Simulation summary

With DFT-r2SCAN, we obtain for Sc6Pd5Au in Cmmm a λ at the reflectance dip of 440 nm and a minimum reflectance of the dip of 21 %.

With DFT-r2SCAN, we obtain for Mg5Al2Sn intermetallic in I4/mcm, no. 140 a λ at the reflectance dip of 570 nm and a minimum reflectance of the dip of 75 %.

Calculations on Ba3Ge5 (barium germanide) in Cmcm, no. 63 with DFT-r2SCAN yield a λ at the reflectance dip of 700 nm and a minimum reflectance of the dip of 35 %.

With DFT-r2SCAN, we obtain for Zr6Zn23 in Fm-3m a λ at the reflectance dip of 410 nm and a minimum reflectance of the dip of 48 %.

With DFT-r2SCAN, we obtain for Ba2AuGa3 intermetallic in Fmmm, no. 69 a λ at the reflectance dip of 490 nm and a minimum reflectance of the dip of 30 %.

Calculations on C1 Ge3 Nd5 in P63/mcm, no. 193 with DFT-r2SCAN yield a λ at the reflectance dip of 400 nm and a minimum reflectance of the dip of 37 %.

Calculations on Ti2RuCu intermetallic in P4/mmm, no. 123 with DFT-r2SCAN yield a λ at the reflectance dip of 450 nm and a minimum reflectance of the dip of 49 %.

With DFT-r2SCAN, we obtain for TmMgGa intermetallic in P-62m, no. 189 a λ at the reflectance dip of 400 nm and a minimum reflectance of the dip of 54 %.